the Si vacancy on Si-terminated C40 TaSi2(10-10) (top atoms shifted to the lowest form found in the cut's own cell) was studied in r²SCAN (remark: not checked against measurements; a lower form of the defect may exist; this form of the face wouldn't be stable in equilibrium), where its attempt frequency ν_0 (Vineyard) across [010] equals 160 THz and its magnitude of the imaginary frequency at the saddle point, across [010] equals 4.5 THz. Within r2SCAN+rVV10, initially bare amorphous InGaZnO4, after adsorbing 0.9 HF per nm² (1.16 nm² cell) (remark: from a provisional projection; one patch of a glass that a learned potential made) is found to have a pre-modification mean ICOHP of the back bonds to O that survive, at surface Zn that becomes bonded to 1 added F of -2.29 eV and a final-state average ICOHP of the unbroken back bonds to O of surface Zn atoms having 1 added F neighbors of -2.00 eV. Within r2SCAN + transition-state theory with r2SCAN vibrations, the Ni vacancy on Al/Ni-terminated D513 Ni2Al3(01-11) (most stable bulk-truncated termination) (remark: this method missed its lab check on pure metals' adatoms; this ideal face wouldn't be stable in equilibrium) is found to have a lg D_defect (D in cm²/s, 300 °C, along [100]) of -19.5. Within r²SCAN, an O atom (bonded to 1 In, 1 Ga and 2 Zn at 1.93 to 2.15 Å) in a-InGaZnO (In:Ga:Zn = 2:2:1) (defect-free, melt-quenched sample 5) (remark: such values missed their lab check; a learned potential made the glass) is found to have a ¹⁷O quadrupole coupling constant (C_Q) of -1.62 MHz and a η_Q of 0.64. Within r2SCAN ΔSCF on r2SCAN+rVV10 geometries, a Cl atom (bonded to 3 Rh of the surface) of reacted SiMe2Cl2 (split into C2H6ClSi (on Rh) and Cl (on Rh)) on bare Rh(111) surface (θ = 1.01 nm⁻²) (remark: not checked against measurements; other products may be lower) is found to have a core-level Cl 2p3/2 binding-energy shift (relative to Cl bonded to Si in gaseous SiMe2Cl2, after adding the adsorbate-free surface's work function) of -2.04 eV, an initial-state part of the Cl 2p3/2 shift (relative to Cl bonded to Si in gaseous SiMe2Cl2, after adding the adsorbate-free surface's work function) of 1.51 eV and a final-state (screening) part of the Cl 2p3/2 shift (relative to Cl bonded to Si in gaseous SiMe2Cl2, after adding the adsorbate-free surface's work function) of -3.55 eV. gaseous C2H (name: ethynyl radical) was studied in r2SCAN-D4//ωB97X-D3(BJ) (remark: not checked against measurements), where its VIE equals 11.47 eV, its vertical electron affinity (VEA) equals 2.78 eV and its anion VDE equals 2.92 eV. Within ωB97X-D3(BJ), gaseous AlBrI2 is found to have a permanent electric dipole moment (μ) of 0.42 D. A V_Si-V_N pair in β-trisilicon tetranitride (charge -3, on the N site with 3 Si at 1.73 Å, atom: N with 2 Si at 1.61 to 1.62 Å, 1.9 Å from the defect) was studied in r2SCAN ΔSCF (remark: such values missed their lab check), where its N 1s core-level shift relative to the same site in the perfect crystal equals -4.07 eV, its N 1s core-level binding energy shift relative to the average over N sites in the perfect crystal equals -3.97 eV, its N 1s BE shift due to initial-state effects, relative to the same lattice site in the pristine bulk equals -3.89 eV and its core-hole screening component of the nitrogen 1s XPS chemical shift vs. the same crystallographic site in the defect-free crystal equals -0.18 eV. Within rev-vdW-DF2 on r2SCAN+rVV10 geometries, the reaction Hf-O + HCl → Hf-Cl + H-O of one molecule with one Hf-O bond in amorphous HfSiO4 (lowest found in a search over such bonds) (remark: the same calculation in r2SCAN+rVV10 missed its lab check on reaction energies; a learned potential made the glass; the search is unsure in glasses with a metal; the attacked bond doesn't fully break) is found to have an energy change on reaction, starting from the free gas and the gas-free glass (negative when favoured) of -1.14 eV. interstitial O near the interface of SiO2 on Si3N4 (2.4 Å into the amorphous Si3N4 from interface 1, bonded to 2 Si at charge 0, bonded to 2 Si at charge -2) was studied in HSE06 (remark: one site in one model; shallow levels aren't counted), where its most stable defect charge state with the Fermi energy at the amorphous Si3N4 valence-band edge equals 0.00 e and its thermodynamically stable charge state for E_F at the a-Si3N4 CBM equals -2 e. an isolated system of one neutral arsenic atom and one neutral selenium atom (head-on impact, CM-frame energies, lowest electronic state obtained) was studied in scalar-relativistic ωB97M-V (remark: not checked against measurements), where its turning-point distance for a collision energy of 1000 eV equals 0.603 Å and its turning-point distance for a collision energy of 3000 eV equals 0.419 Å. Within HSE06, wurtzite GaN with Mg on 16.7% of the cation sites and Zr on 16.7% of the cation sites (stress-free, one quasi-random Ga32Mg8Zr8N48 cell) (remark: not checked against measurements) is found to have a cell length a of 3.293 Å and a unit-cell dimension along the c axis of 5.213 Å. perovskite SrTiO3 with 7 Hf for Ti in 8 formula units (one quasi-random cell, stress-free, space group P-1, pseudocubic axes a ≤ b ≤ c, single domain at 0 K and fixed strain) was studied in LDA (remark: not checked against measurements; omits the quantum motion that keeps real SrTiO3 non-polar), where its large-signal permittivity along b over ±1 MV/cm equals 42.3, its induced dipole moment per unit volume along b in a 1 MV/cm field equals 3.65 μC/cm² and its energy storage density at 1 MV/cm along b equals 1.80 J/cm³. substitutional C on the Se site in freestanding 1T-ZrSe2 monolayer was studied in rev-vdW-DF2 (remark: depends on the cell's size; a carrier spreads over the cell; a lower bound, as the guest's own compounds aren't counted; not checked against measurements), where its formation energy of the defect in its neutral state, Zr-rich, with C from graphite equals 1.80 eV and its formation energy of the defect in its neutral state, Se-rich, with C from graphite equals 3.74 eV. Within HSE06 + Boltzmann transport with a constant mean free path, LaNi9Si2 (lanthanum nickel silicide) (I41/amd) (r²SCAN geometry) (remark: the same calculation in r2SCAN missed its lab check; so anisotropic that a polycrystal's value can lie far from the mean) is found to have an ordinary Hall coefficient R_0 at 295 K in a weak field parallel to a (negative for electron-like carriers) of 1.12 ×10⁻¹⁰ m³/C, a low-field ordinary Hall coefficient R_H at 295 K for B ∥ c of 3.34 ×10⁻¹⁰ m³/C and a low-field ordinary Hall constant at 295 K, averaged over field directions (positive if hole-like) of 1.86 ×10⁻¹⁰ m³/C. A C atom (in CH3; bonded to 3 H, and to Si of the surface) of reacted AlMe3 (split into C2H6Al (on Ge and Si) and CH3 (on Si)) on adsorbate-free (100) surface of Si0.5Ge0.5 with p(2×2)-ordered tilted dimers (θ = 0.82 nm⁻²) was studied in HSE06 ΔSCF on r2SCAN+rVV10 geometries (remark: its lab check passed, but had no case like this; one random arrangement of the alloy; other products may be lower), where its C 1s core ionization energy (relative to the vacuum level of the surface with no adsorbate, calibrated using one experimental peak) equals 288.81 eV.